Relaxed structures from a DFT study of the reaction O-Mn(EtCp)* + H2 → O-MnH* + EtCpH (co-reactant's ligand exchange; following O-H* + Mn(EtCp)2 → O-Mn(EtCp)* + EtCpH; the grafted Mn is bonded to one O and one OH of the surface) on α-cristobalite SiO2(101) with 4.9 single silanols per nm²

They can include metastable forms and reference structures, such as a clean host or a free molecule. Learned potentials proposed many of the starting structures, and made any amorphous part.

A slab (H16MnO64Si32, net moment 5 μB), relaxed in r2SCAN+rVV10 with the first 40 atoms held:
113
Lattice="12.8567 0 0 -2.0524 12.6918 0 0 0 25" pbc="T T F"
H 7.08 2.814 6
H 3.353 5.987 6
H -0.375 9.16 6
H 8.755 12.333 6
H 1.73 0.184 6.474
H 10.859 3.357 6.474
H 7.132 6.53 6.474
H 3.405 9.703 6.474
O 5.86 1.102 7.332
O 2.133 4.275 7.332
O 11.262 7.448 7.332
O 7.535 10.621 7.332
Si 6.589 2.542 7.355
Si 2.862 5.715 7.355
Si -0.866 8.888 7.355
Si 8.264 12.061 7.355
Si 2.254 0.294 7.843
O 9.266 0.518 7.774
Si 11.383 3.467 7.843
O 5.539 3.691 7.774
Si 7.656 6.64 7.843
O 1.812 6.864 7.774
Si 3.929 9.813 7.843
O 10.942 10.037 7.774
O 0 2.816 7.898
O 9.129 5.989 7.898
O 5.402 9.162 7.898
O 1.675 12.335 7.898
Si 5.232 0.017 8.345
O 2.383 1.84 8.29
Si 1.505 3.19 8.345
O 11.512 5.013 8.29
Si 10.634 6.363 8.345
O 7.785 8.186 8.29
Si 6.907 9.536 8.345
O 4.058 11.358 8.29
O 7.806 2.577 8.414
O 4.078 5.75 8.414
O 0.351 8.923 8.414
O 9.48 12.096 8.414
Si 9.104 1.719 8.847
O 10.409 2.672 8.866
Si 5.38 4.895 8.851
O 6.681 5.849 8.863
Si 1.65 8.067 8.858
O 2.955 9.018 8.861
Si 10.777 11.235 8.853
O -0.779 12.195 8.864
O 5.278 0.652 9.825
O 10.661 7.009 9.821
O 6.916 10.189 9.821
O 1.517 3.786 9.85
O 8.894 1.14 10.341
O 10.551 10.654 10.34
O 5.205 4.33 10.355
O 1.464 7.5 10.358
Si 4.555 0.395 11.241
O 9.245 5.313 11.227
O 5.486 8.503 11.227
O 1.721 11.682 11.194
O 0.05 2.172 11.336
Si 0.87 3.57 11.31
Si 9.996 6.748 11.261
Si 6.26 9.923 11.265
O 3.572 1.642 11.544
O -0.114 4.803 11.644
O 8.953 7.932 11.603
O 5.226 11.115 11.632
Si 9.377 1.335 11.87
Si 5.693 4.54 11.885
Si 1.94 7.746 11.893
Si 11.069 10.823 11.867
O -0.32 10.209 12.039
O 10.831 0.672 12.099
O 7.166 3.935 12.13
O 3.407 7.11 12.131
O 9.529 2.893 12.262
O 5.782 6.1 12.284
O 2.061 9.302 12.266
O -1.699 12.39 12.268
O 5.703 0.426 12.404
Si 12.371 1.065 12.383
O 2.03 3.549 12.447
Si 8.718 4.287 12.372
O 11.155 6.781 12.388
Si 4.951 7.483 12.378
O 7.429 9.948 12.38
Si 1.2 10.681 12.399
Si 3.396 2.729 12.729
Si 8.736 9.066 12.743
Si 4.994 12.267 12.736
O 8.308 0.577 12.821
O 4.652 3.73 12.822
Si -0.366 5.952 12.762
O 0.896 6.95 12.845
O 10.022 10.04 12.828
O 8.954 4.969 13.832
O 5.17 8.196 13.828
O 1.375 11.401 13.789
O -0.255 1.734 13.862
O 3.296 1.936 14.162
H 9.863 4.948 14.163
O -0.734 5.265 14.194
H 6.07 8.159 14.18
O 8.365 8.36 14.163
O 4.65 11.625 14.202
H 4.8 10.681 14.338
H 2.399 1.721 14.442
H 8.757 7.502 14.355
H -0.192 4.529 14.489
H 12.26 1.242 14.613
Mn 2.469 12.524 14.902
H 4.818 0.324 16.457

A slab (H16MnO64Si32, net moment 5 μB), relaxed in r2SCAN+rVV10 with the first 40 atoms held:
113
Lattice="12.8567 0 0 -2.0524 12.6918 0 0 0 25" pbc="T T F"
H 7.08 2.814 6
H 3.353 5.987 6
H -0.375 9.16 6
H 8.755 12.333 6
H 1.73 0.184 6.474
H 10.859 3.357 6.474
H 7.132 6.53 6.474
H 3.405 9.703 6.474
O 5.86 1.102 7.332
O 2.133 4.275 7.332
O 11.262 7.448 7.332
O 7.535 10.621 7.332
Si 6.589 2.542 7.355
Si 2.862 5.715 7.355
Si -0.866 8.888 7.355
Si 8.264 12.061 7.355
Si 2.254 0.294 7.843
O 9.266 0.518 7.774
Si 11.383 3.467 7.843
O 5.539 3.691 7.774
Si 7.656 6.64 7.843
O 1.812 6.864 7.774
Si 3.929 9.813 7.843
O 10.942 10.037 7.774
O 0 2.816 7.898
O 9.129 5.989 7.898
O 5.402 9.162 7.898
O 1.675 12.335 7.898
Si 5.232 0.017 8.345
O 2.383 1.84 8.29
Si 1.505 3.19 8.345
O 11.512 5.013 8.29
Si 10.634 6.363 8.345
O 7.785 8.186 8.29
Si 6.907 9.536 8.345
O 4.058 11.358 8.29
O 7.806 2.577 8.414
O 4.078 5.75 8.414
O 0.351 8.923 8.414
O 9.48 12.096 8.414
Si 9.102 1.719 8.847
Si 5.381 4.896 8.848
O 10.409 2.67 8.866
O 6.681 5.851 8.863
Si 1.649 8.064 8.857
O 2.954 9.018 8.862
Si 10.778 11.237 8.857
O -0.777 12.194 8.863
O 5.264 0.641 9.835
O 1.532 3.784 9.849
O 10.662 7.007 9.822
O 6.926 10.192 9.818
O 8.867 1.144 10.337
O 5.212 4.332 10.351
O 1.46 7.48 10.351
O 10.561 10.675 10.354
O 9.248 5.307 11.227
O 5.466 8.514 11.204
O 1.717 11.672 11.227
Si 4.555 0.382 11.258
O 0.054 2.151 11.298
Si 0.877 3.547 11.302
Si 10.004 6.74 11.264
Si 6.259 9.923 11.255
O 3.576 1.626 11.591
O -0.12 4.773 11.629
O 8.961 7.923 11.607
O 5.23 11.119 11.616
Si 9.376 1.331 11.859
Si 5.701 4.566 11.876
Si 1.934 7.713 11.887
Si 11.063 10.833 11.89
O 10.831 0.664 12.034
O 7.163 3.94 12.137
O 3.41 7.09 12.12
O -0.328 10.213 12.072
O 9.525 2.886 12.26
O 5.809 6.129 12.262
O 2.049 9.269 12.255
O -1.709 12.394 12.324
O 5.706 0.403 12.424
Si 12.358 1.073 12.373
O 2.031 3.533 12.444
Si 8.72 4.282 12.373
O 11.166 6.764 12.388
Si 4.947 7.492 12.358
O 7.419 9.93 12.379
Si 1.203 10.651 12.419
Si 3.412 2.747 12.742
Si 8.732 9.056 12.745
Si 5.011 12.255 12.737
O 8.316 0.571 12.823
O 4.635 3.796 12.815
Si -0.366 5.912 12.757
O 0.899 6.908 12.842
O 10.009 10.038 12.834
O 12.504 1.805 13.824
O 8.958 4.966 13.832
O 5.161 8.212 13.808
O 1.417 11.324 13.827
O 3.359 1.937 14.163
H 9.867 4.94 14.162
O -0.728 5.197 14.177
H 6.063 8.18 14.157
O 8.358 8.346 14.163
O 4.682 11.584 14.196
H 8.735 7.478 14.341
H 4.784 10.627 14.282
H -0.316 4.345 14.356
H 12.618 1.243 14.594
Mn 2.498 12.562 14.798
H 3.768 2.326 14.947
H 4.948 0.842 16.106

A slab (H16MnO64Si32, net moment 5 μB), relaxed in r2SCAN+rVV10 with the first 40 atoms held:
113
Lattice="12.8567 0 0 -2.0524 12.6918 0 0 0 25" pbc="T T F"
H 7.08 2.814 6
H 3.353 5.987 6
H -0.375 9.16 6
H 8.755 12.333 6
H 1.73 0.184 6.474
H 10.859 3.357 6.474
H 7.132 6.53 6.474
H 3.405 9.703 6.474
O 5.86 1.102 7.332
O 2.133 4.275 7.332
O 11.262 7.448 7.332
O 7.535 10.621 7.332
Si 6.589 2.542 7.355
Si 2.862 5.715 7.355
Si -0.866 8.888 7.355
Si 8.264 12.061 7.355
Si 2.254 0.294 7.843
O 9.266 0.518 7.774
Si 11.383 3.467 7.843
O 5.539 3.691 7.774
Si 7.656 6.64 7.843
O 1.812 6.864 7.774
Si 3.929 9.813 7.843
O 10.942 10.037 7.774
O 0 2.816 7.898
O 9.129 5.989 7.898
O 5.402 9.162 7.898
O 1.675 12.335 7.898
Si 5.232 0.017 8.345
O 2.383 1.84 8.29
Si 1.505 3.19 8.345
O 11.512 5.013 8.29
Si 10.634 6.363 8.345
O 7.785 8.186 8.29
Si 6.907 9.536 8.345
O 4.058 11.358 8.29
O 7.806 2.577 8.414
O 4.078 5.75 8.414
O 0.351 8.923 8.414
O 9.48 12.096 8.414
Si 9.108 1.72 8.85
O 10.408 2.676 8.865
Si 5.379 4.895 8.854
O 6.681 5.849 8.863
Si 1.649 8.063 8.852
O 2.952 9.02 8.862
Si 10.778 11.236 8.855
O -0.776 12.193 8.863
O 5.233 0.636 9.848
O 1.515 3.829 9.823
O 10.653 7.01 9.821
O 6.944 10.187 9.818
O 1.457 7.457 10.335
O 10.566 10.656 10.345
O 8.925 1.147 10.352
O 5.2 4.343 10.362
O 9.2 5.347 11.235
O 5.454 8.518 11.193
Si 6.259 9.919 11.242
Si 4.527 0.409 11.283
O 0.065 2.165 11.251
Si 0.84 3.588 11.263
Si 9.98 6.767 11.261
O 1.67 11.708 11.267
O -0.184 4.794 11.591
O 8.954 7.97 11.592
O 5.233 11.131 11.565
O 3.588 1.66 11.672
Si 9.403 1.368 11.883
Si 5.67 4.571 11.897
Si 1.922 7.701 11.869
Si 11.058 10.848 11.88
O 3.399 7.092 12.123
O -0.347 10.202 12.101
O 10.863 0.752 12.158
O 7.135 3.95 12.155
O 2.041 9.266 12.199
O -1.675 12.418 12.245
O 9.5 2.929 12.266
O 5.794 6.138 12.276
O 5.698 0.371 12.444
Si 12.422 1.11 12.386
O 2.001 3.627 12.384
Si 8.686 4.318 12.384
O 11.137 6.789 12.39
Si 4.935 7.501 12.354
O 7.393 9.944 12.391
Si 1.188 10.632 12.42
Si -0.398 5.922 12.738
Si 8.724 9.087 12.745
Si 5.034 12.255 12.693
O 8.322 0.579 12.811
Si 3.337 2.815 12.796
O 4.611 3.809 12.846
O 0.879 6.908 12.822
O 9.984 10.09 12.831
O 8.93 5.003 13.841
O 5.154 8.255 13.791
O -0.198 1.777 13.851
O 1.448 11.232 13.859
O 4.722 11.516 14.145
H 0.698 1.714 14.21
O 2.986 2.195 14.246
H 9.838 4.962 14.173
O -0.757 5.209 14.158
H 6.047 8.181 14.157
O 8.362 8.362 14.158
H 4.888 10.561 14.188
H 8.746 7.496 14.33
H -0.315 4.381 14.371
Mn 2.707 12.341 14.729
H 3.696 1.858 14.845
H 4.821 1.046 15.663
